First-principles data

According to r²SCAN+rVV10, cubic F₃InTa (Pm3̄m, #221) (remark: doubtful: it includes the strain energy of another functional's geometry) has a heat of formation of -1.7 eV per atom.

According to PET-OMat-S (machine-learned potential), hexagonal C₂Nb₄PSi (P6̄m2, #187) has a heat of formation of -0.7 eV per atom.